DFT results

A (100)-oriented surface of Ni2GaSb [Pmn2_1, no. 31] (7.3 Å film) was studied in GGA-PBEsol, where its mean distance to the nearest neighbour equals 2.401 Å, its distance between the film's outermost nuclei equals 6.516 Å and its shortest distance between two atoms equals 2.357 Å.

Within GGA-PBEsol, a (0001) film of LiHg3 (about 7 Å thick, with Zn for the outermost Hg) is found to have a work function of 3.80 eV.

Within PET-OMat-S (machine-learned potential), a sheet of TiCrBr3Cl3 (remark: doubtful: the cell and its end members may not have kept one structure) is found to have an energy of mixing from TiCrCl6 and TiCrBr6 as such sheets of 1.694 meV/atom.

Within revPBE, a (11-20)-oriented surface of BaCd2SbBi [P3m1, no. 156] (7.4 Å film) is found to have an electron affinity of 2.87 eV.

The Se_S defect (next to 3 Mo) in ZrMoS4 [P-6m2, no. 187] (1 in 16) was studied in LDA (remark: doubtful: it includes the strain energy of another functional's geometry), where its substitution energy equals 0.34 eV.

SbAs [R3m, no. 160] was studied in PET-OMat-S (machine-learned potential) (remark: doubtful: the cell and its end members may not have kept one structure), where its energy of mixing from Sb and As in the R-3m structure equals -12.31 meV/atom.

Within GGA-PBEsol, LaLuY2O6 [Cm, no. 8] (remark: doubtful) is found to have a hole mass (harmonic mean over directions) of 1.083 m_e.

Within GGA-PBE, the C_N defect (site 1 of 2) in HfTi2N3 [Immm, no. 71] (6.67% C) is found to have a lattice constant a of 3.092 Å, a lattice constant b of 4.377 Å, a lattice constant c of 9.256 Å, a mean distance from the doped site to its 6 nearest neighbours of 2.164 Å and a change in volume per atom of 0.423 %.